{"formula": "Li3NbO4", "sg": "I-43m", "case": "Fe_{Nb} center, 1/4 substitution", "xc": "PBEsol+SOC", "total magnetic moment per cell [Bohr magnetons]": 2.998, "largest local magnetic moment (spin contribution) [Bohr magnetons]": 2.186, "maximum magnitude of the site-projected orbital moment [Bohr magnetons]": 0.007}
{"formula": "Sr4N2BrI", "sg": "R-3m", "case": "Sr_{i}⁰ center, 32-atom supercell", "xc": "BEEF-vdW", "total magnetic moment per cell [Bohr magnetons]": 1.996, "largest local magnetic moment (spin contribution) [Bohr magnetons]": 0.238}
{"formula": "W3MoS5Te3", "sg": "Pm", "case": "V_{S}⁰ center (site 5 of 5), 24-atom supercell", "xc": "optB88-vdW", "total magnetic moment per cell [Bohr magnetons]": 0.009, "largest local magnetic moment (spin contribution) [Bohr magnetons]": 0.006}
{"formula": "monazite-type LaCrO4", "case": "Cl_{O} center (site 1 of 4), 1/16 substitution", "xc": "r2SCAN+rVV10", "total magnetic moment per cell [Bohr magnetons]": 5, "largest local magnetic moment (spin contribution) [Bohr magnetons]": 1.549}
{"formula": "Ga2S2Te", "sg": "I41md", "case": "Pd substituting for Ga, 1 in 12", "xc": "LDA", "total magnetic moment per cell [Bohr magnetons]": 1, "largest local magnetic moment (spin contribution) [Bohr magnetons]": 0.285}
{"formula": "GdSiO", "sg": "C2/m", "case": "O_{i}⁰ center, 24-atom supercell", "xc": "r2SCAN", "total magnetic moment per cell [Bohr magnetons]": 0.000, "largest local magnetic moment (spin contribution) [Bohr magnetons]": 6.913}
{"formula": "Y2CdSe4", "sg": "I41/amd", "case": "P substituting for Se, 1 in 16", "xc": "HSE06", "remark": "doubtful", "total magnetic moment per cell [Bohr magnetons]": 0.500, "largest local magnetic moment (spin contribution) [Bohr magnetons]": 0.143}
{"formula": "high-pressure clinoenstatite (MgSiO3)", "sg": "C2/c", "case": "H substituting for O (4-fold site), 1 in 24", "xc": "r2SCAN", "remark": "doubtful: the cell isn't fully relaxed", "total magnetic moment per cell [Bohr magnetons]": 1, "largest local magnetic moment (spin contribution) [Bohr magnetons]": 0.132}
{"formula": "Ga3AlP3As", "sg": "Pmm2", "case": "Ga_{As}⁰ center (next to 4 Al), 32-atom supercell", "xc": "r2SCAN+D3(BJ)-ATM", "remark": "doubtful: the moment doesn't fit the electron count, so bands are partly filled on this k-mesh", "total magnetic moment per cell [Bohr magnetons]": 1, "largest local magnetic moment (spin contribution) [Bohr magnetons]": 0.188}
{"formula": "Sc3VO6", "sg": "R-3", "case": "Hf substituting for V (site 2 of 2), 1 in 4", "xc": "AK13", "total magnetic moment per cell [Bohr magnetons]": 7, "largest local magnetic moment (spin contribution) [Bohr magnetons]": 2.437}
{"formula": "CoNi2Cu3Al6", "sg": "Cmmm", "case": "Au substituting for Ni, 1 in 4", "xc": "PBEsol", "remark": "doubtful", "total magnetic moment per cell [Bohr magnetons]": 0.638, "largest local magnetic moment (spin contribution) [Bohr magnetons]": 0.293}
{"formula": "CoPt3", "sg": "Pm-3m", "case": "Pd_{Co} center, 1/8 substitution", "xc": "r2SCAN", "remark": "doubtful", "total magnetic moment per cell [Bohr magnetons]": 22.72}
{"formula": "AgZn3GaS5", "sg": "P1", "case": "B-on-Zn substitution (site 1 of 6), 1-in-12 replacement", "xc": "r2SCAN+D3(BJ)-ATM", "total magnetic moment per cell [Bohr magnetons]": 1, "largest local magnetic moment (spin contribution) [Bohr magnetons]": 0.235}
{"formula": "ordered Cs0.6Li0.4Br", "sg": "Imm2", "case": "V_{Br}⁰ center (3-fold site), 30-atom supercell", "xc": "r2SCAN+D4", "total magnetic moment per cell [Bohr magnetons]": 1, "largest local magnetic moment (spin contribution) [Bohr magnetons]": 0.054}
{"formula": "Ga3Al5P6As2", "sg": "Pm", "case": "neutral P vacancy (site 1 of 6), 32-atom cell", "xc": "PBEsol", "total magnetic moment per cell [Bohr magnetons]": 0.998, "largest local magnetic moment (spin contribution) [Bohr magnetons]": 0.099}
{"formula": "K2Ti2O5", "sg": "C2/m", "case": "P_{O} center (next to 1 Ti), 1/20 substitution", "xc": "PBEsol", "total magnetic moment per cell [Bohr magnetons]": 1, "largest local magnetic moment (spin contribution) [Bohr magnetons]": 0.426}